At the hybrid DFT (HSE06) level, Ni2PtMn [P4/mmm] shows a softest optical mode frequency at q = 0 (negative if unstable) of 144.3 cm^-1. At the rVV10 level, Sb6S3Se2Te4 [Cm] (pressure: 4.5 GPa) shows a softest optical mode frequency at q = 0 (negative if unstable) of 39.71 cm^-1. At the DFT (r2SCAN) level, CaAuLi [Imm2] shows a softest optical mode frequency at q = 0 (negative if unstable) of 52.71 cm^-1. At the DFT-PBEsol level, TiAu5 [P-62m] shows a softest optical mode frequency at q = 0 (negative if unstable) of 57.00 cm^-1, a phonon-limited in-plane resistivity ρab at 300 K of 26.86 μΩ-cm, a phonon-limited resistivity along the c axis at 300 K of 18.88 μΩ-cm and an average distance an electron travels between collisions at 300 K of 6.580 nm. At the PET-OMat-S (machine-learned potential) level, YAgPb2S4 [P2/m] shows a softest optical mode frequency at q = 0 (negative if unstable) of 13.68 cm^-1. At the MACE-MPA-0 (machine-learned potential) level, ZrScV10 [C2/m] shows a softest optical mode frequency at q = 0 (negative if unstable) of 84.90 cm^-1. At the DFT (r2SCAN) level, Na2CdSTe [P3m1] shows a softest optical mode frequency at q = 0 (negative if unstable) of 76.55 cm^-1. According to DFT-PBEsol, K4HClBr2 [P2/m] has a softest optical mode frequency at q = 0 (negative if unstable) of 44.83 cm^-1, an average high-frequency dielectric constant of 2.616 and a direction-averaged n(0) of 1.617.